DFT results

optB88-vdW//rev-vdW-DF2 gives atomic Ru adsorbed on Ru(10-15) precovered with 11.8 O per nm² (1.35 nm² cell) (remark: the same calculation in rev-vdW-DF2 missed its lab check on clean surfaces; the layer rearranges into a higher form than its reference, and a lower one may exist; the search may have missed a lower arrangement of the layer) a formation energy, Ru(s) reference of -0.06 eV and a shift in adsorption energy vs. the clean surface (positive if weaker) of -0.45 eV. optB88-vdW//rev-vdW-DF2 gives adsorbed O atom on O-precovered Ir(211), precoverage 5.5 × 10¹⁴ cm⁻² (1.09 nm² surface supercell) (remark: the same calculation in rev-vdW-DF2 missed its lab check on clean surfaces) a formation energy w.r.t. H₂O(g) + H₂(g) of 0.90 eV and a shift in adsorption energy vs. the clean surface (positive if weaker) of 1.15 eV. HISS gives Cl_O in amorphous In-Ga-Zn-O (In:Ga:Zn = 3:2:1) (O site coordinated by one Ga (1.89 Å), one Zn (1.94 Å) and two In (2.18, 2.49 Å) in the pristine host, Fermi level at CBM, relative to ½Cl₂ and ½O₂) (remark: a learned potential made the glass; not checked against measurements; one site in one model; includes a lasting rearrangement of the glass) a ΔEf (charge +1) of 2.45 eV. hybrid DFT (HSE06) predicts that a single Si vacancy in the near-interface region of Al₂O₃ on (001)-oriented Si (3.0 Å into the Si from interface 2, the lower (001) face of Si against Al2O3, at a site bonded to 4 Si, Fermi level at the VBM of Si, against Si) (remark: one site in one model; not checked against measurements) has a ΔEf, charge state +2 of 4.53 eV and a ΔEf, charge state -1 of 4.99 eV. DFT (r2SCAN) gives interstitial H near the orthorhombic Hf₀.₅Zr₀.₅O₂(100)/amorphous Al₂O₃ interface (1.4 Å into the orthorhombic Hf0.5Zr0.5O2 from interface 1, bonded to 1 O + 1 Zr at charge +1, bonded to 2 Hf + 1 Zr at charge -2, Fermi level at the VBM of orthorhombic Hf0.5Zr0.5O2, against H2 molecules) (remark: one site in one model; not checked against measurements) a ΔEf, charge state +1 of -2.13 eV, a ΔEf, charge state -1 of 4.25 eV and a ΔEf, charge state -2 of 9.33 eV. HSE06 (relaxed in HSE06) gives a-InGaZnO₄ with interstitial Cl (at a site where it rests at charge -1 as a chloride ion, with Cl bonded to Zn at 2.39 Å, Ga at 2.57 Å, In at 2.57 Å, Fermi level at the conduction band minimum, against ½Cl2) (remark: a learned potential made the glass; not checked against measurements; one site in one model) a ΔEf (charge -1) of 0.20 eV. optB88-vdW//rev-vdW-DF2 predicts that SiH2I adsorbed on Co/Si-terminated CoSi(100) precovered with 1.3 iPr-amd per nm² (1.56 nm² cell, iPr-amd: N,N'-diisopropylacetamidinate) (remark: the same calculation in rev-vdW-DF2 missed its lab check on clean surfaces) has a ΔE_form with SiH₄, HI and H₂ gases as the energy reference of -2.69 eV. r2SCAN+rVV10//rev-vdW-DF2 predicts that a SiHCl₂ adsorbate on Si-terminated NbSi₂(101̄2) bearing 5.2 I atoms nm⁻² (1.53 nm² surface supercell) (remark: the same calculation in rev-vdW-DF2 missed its lab check on clean surfaces) has a ΔE_form with HCl, SiH₄ and H₂ gases as the energy reference of -2.23 eV and a shift in adsorption energy vs. the clean surface (positive if weaker) of 0.34 eV. hybrid DFT (HSE06) predicts that an Al vacancy near the interface of pseudomorphic Al0.25Ga0.75N on GaN(0001) (4.2 Å into the Al0.25Ga0.75N from interface 1, the Ga face, (0001), of GaN against Al0.25Ga0.75N, at a site bonded to 4 N, Fermi level at the VBM of GaN, against fcc Al) (remark: one site in one model; the defect moves or rebonds away from this site; a hybrid's energy for a metal is a doubtful reference; not checked against measurements) has a ΔEf, charge state +4 of 6.92 eV, a ΔEf, charge state +3 of 7.01 eV and a ΔEf, charge state +2 of 7.91 eV. optB88-vdW//rev-vdW-DF2 gives atomic O adsorbed on Si-terminated PtSi(011) (axes b < a < c) precovered with 15.8 Si per nm² (1.58 nm² cell) (remark: the same calculation in rev-vdW-DF2 missed its lab check on clean surfaces; the search may have missed a lower arrangement of the layer) a formation energy w.r.t. H₂O(g) + H₂(g) of -1.13 eV. r2SCAN+rVV10//rev-vdW-DF2 gives CHCNH on the (101) face of Al/Cu-terminated θ-CuAl₂ (remark: the same calculation in rev-vdW-DF2 missed its lab check) a ΔE_form with CH₄, NH₃ and H₂ gases as the energy reference of 3.20 eV. optB88-vdW//rev-vdW-DF2 predicts that CH₃C(CH₂)(CH₃)NH₂ adsorbed on the Pt(111) surface (remark: the same calculation in rev-vdW-DF2 missed its lab check) has a ΔE_form with CH₄, NH₃ and H₂ gases as the energy reference of 1.41 eV. RPBE//rev-vdW-DF2 gives SiH₂F* on Si-terminated ZrSi₂(021) (c < a < b) (remark: the same calculation in rev-vdW-DF2 missed its lab check) a ΔE_form with HF, SiH₄ and H₂ gases as the energy reference of -1.56 eV. RPBE//rev-vdW-DF2 predicts that Ni(CH₃CH(CH₂)NCHCHNCH(CH₃)CH₃)* on Al-terminated NiAl(100) (remark: the same calculation in rev-vdW-DF2 missed its lab check) has a formation energy relative to Ni(s), CH₄(g), NH₃(g) and H₂(g) of 7.45 eV. HISS predicts that interstitial O₂ in a-InGaZnO with In:Ga:Zn = 2:1:3 (adjacent to a void, where the 0 charge state is a spin-triplet O₂ molecule with one O coordinated to no cation and the other to Zn at 2.39 Å, Fermi energy at the conduction band edge, with respect to gaseous O₂) (remark: a learned potential made the glass; not checked against measurements, and a related check on crystals missed; without dispersion; one site in one model; includes a lasting rearrangement of the glass) has a ΔEf (charge 0) of 1.57 eV and a ΔEf (charge -1) of 0.22 eV. hybrid DFT (HSE06) predicts that a P vacancy near the interface between Al₂O₃ and In-terminated InP(001) (2.0 Å into the InP from interface 1, the upper cation-terminated (001) face of InP against Al2O3, at a site bonded to 4 In, Fermi level at the VBM of InP, against black P) (remark: one site in one model; includes a wider rearrangement of the stack; not checked against measurements) has a ΔEf, charge state +1 of 0.73 eV. HISS gives an As vacancy near the Al₂O₃/Ga-terminated GaAs(001) interface (1.7 Å into the GaAs from interface 1, the upper cation-terminated (001) face of GaAs against Al2O3, at a site bonded to 4 Ga, Fermi level at the VBM of GaAs, against grey As) (remark: one site in one model; the defect moves or rebonds away from this site; includes a wider rearrangement of the stack; not checked against measurements) a ΔEf, charge state 0 of 3.49 eV. optB88-vdW//rev-vdW-DF2 gives H* on Si-terminated IrSi(011) (b < a < c) pre-covered with 2.5 Cl nm⁻² (1.57 nm² surface supercell) (remark: the same calculation in rev-vdW-DF2 missed its lab check on clean surfaces) a H₂(g)-referenced formation energy of -0.38 eV and a shift in adsorption energy vs. the clean surface (positive if weaker) of -0.09 eV. r2SCAN+rVV10//rev-vdW-DF2 gives CCCHCHCO adsorbed on the Rh(100) surface (remark: the same calculation in rev-vdW-DF2 missed its lab check) a ΔE_form with CH₄, H₂O and H₂ gases as the energy reference of 5.39 eV. optB88-vdW//rev-vdW-DF2 predicts that Ti(N(CH3)2)3Cp adsorbed on Si-terminated C54-TiSi2(111) precovered with 17.6 Ti per nm² (1.82 nm² cell) (remark: the same calculation in rev-vdW-DF2 missed its lab check on clean surfaces) has a formation energy relative to gas-phase Ti(N(CH₃)₂)3Cp of -3.58 eV. optB88-vdW//rev-vdW-DF2 gives CH2CHCHCH adsorbed on Hf/N-terminated HfN(100) (remark: the same calculation in rev-vdW-DF2 missed its lab check) a formation energy w.r.t. CH₄(g) + H₂(g) of 3.32 eV. hybrid DFT (HSE06) gives a P vacancy near the interface between HfO₂ and In-terminated InP(001) (8.0 Å into the InP from interface 1, the upper cation-terminated (001) face of InP against HfO2, at a site bonded to 4 In, Fermi level at the VBM of InP, against black P) (remark: one site in one model; not converged with the cell's size; not checked against measurements) a ΔEf, charge state +3 of 1.31 eV, a ΔEf, charge state +2 of 1.75 eV and a ΔEf, charge state +1 of 1.76 eV. HISS predicts that V_O near the Al₂O₃/Al₀.₂₅Ga₀.₇₅N(0001) interface (0.8 Å into the amorphous Al2O3 from interface 1, the Ga face, (0001), of Al0.25Ga0.75N against Al2O3, at a site bonded to 2 Al + 1 Ga, Fermi level at the VBM of Al0.25Ga0.75N, against O2 molecules) (remark: one site in one model; a lower structure may be missing; not checked against measurements) has a ΔEf, charge state +2 of 0.34 eV. DFT (r2SCAN) predicts that a C vacancy near the interface of SiO2 on the polar faces of 4H-SiC (model 3) (3.2 Å into the 4H-SiC from interface 2, the C face, (000-1), of 4H-SiC against SiO2, at a site bonded to 4 Si, Fermi level at the VBM of 4H-SiC, against graphite) (remark: one site in one model; a nearby site is lower; a lower state of another sort isn't counted; not checked against measurements) has a ΔEf, charge state +1 of 3.42 eV.